Simulation summary

Compound	Symmetry	Case	Theory	Remark	Result
Si adatom on a freestanding 2H-WSe$_2$ monolayer	-	-	HSE	a charge is only barely stable; such values missed their lab check	double donor level (2+/+) above E$_v$ 0.13 eV; double donor level (2+/+) below E$_c$ 1.95 eV; charge-state transition energy E(+2/+1) on the absolute vacuum scale -5.34 eV
ferroelectric LiTaO$_3$	-	vanadium substitutional on Li	DD-RSH-CAM	less sure for a partly filled d or f shell; this method missed its lab check	transition level (4+/3+) above E$_v$ 1.97 eV; transition level (4+/3+) below E$_c$ 4.57 eV; triple donor level (3+/2+) above E$_v$ 2.76 eV; triple donor level (3+/2+) below E$_c$ 3.78 eV; double donor level (2+/+) above E$_v$ 4.59 eV; double donor level (2+/+) below E$_c$ 1.95 eV
luzonite Ga$_3$AlAs$_4$	P$\bar{4}$3m, no. 215	Au substitutional on Ga, an ordered alloy	G0W0@r2SCAN + r2SCAN relaxation energies	not converged with the cell's size; spin-orbit coupling matters here, and is left out; less sure for a partly filled d or f shell; a lower state may be missing; not checked against measurements	acceptor level (0/-) above E$_v$ 0.51 eV
added lanthanum atom in borosilicate glass with B:Si = 4:15	-	mean over cells' lowest sites	DD-PBE0 on r2SCAN geometries	not checked against measurements; the glass is a bond-switching model	triple donor level (3+/2+) above E$_v$ 5.06 eV; double donor level (2+/+) above E$_v$ 5.07 eV